With r²SCAN+SOC, we obtain for intermetallic MgAu<sub>3</sub>Zn<sub>4</sub> (010) in C2/m (9.1 Å film) a work function Φ of 4.2 eV.

Calculations on BiIn<sub>2</sub>SbTe<sub>6</sub> in Pm with PBEsol+D3 (remark: doubtful: the gap is so narrow that the bands may be crossed or inverted) yield a calculated band gap of 0.1 eV.

With BEEF-vdW, we obtain for intermetallic Rh<sub>6</sub>CoCuGa<sub>8</sub> in I4/mmm (remark: doubtful: it includes the strain energy of another functional's geometry) a ΔH<sub>mix</sub> relative to Rh<sub>3</sub>CoGa<sub>4</sub> (P4/mmm) and Rh<sub>3</sub>CuGa<sub>4</sub> (P4/mmm) of 10.55 meV/atom.

With DFT-PBEsol, we obtain for intermetallic LaIrAl<sub>2</sub> (110) in Cmcm (7.8 Å film) a work function Φ of 4.3 eV.

Calculations on PdTa2S4Te2 in C2/m with r²SCAN+D3(BJ) yield a mean separation ⟨d⟩ between tellurium and its 3 closest neighbors of 2.758 Å.

With DFT-PBEsol, we obtain for the (11-20) surface of Ir3Co4 in R3m (3.9 Å film) a net spin moment of 1.0 Bohr magnetons per atom.

With SOGGA, we obtain for Mg<sub>4</sub>Te<sub>3</sub>S in Amm2 (remark: doubtful: the cell and its end members may not have kept one structure) a ΔH<sub>mix</sub> relative to MgTe (P42/mnm) and MgS (P42/mnm) of 30.38 meV/atom.

Calculations on a neutral Al interstitial in Ca2Zn4AlGe3 in P-4m2 (40-atom cell) with r²SCAN+SOC yield a near-Fermi-level density of states (DOS, window half-width ≈ 0.4 eV) of 0.197 states/eV per atom.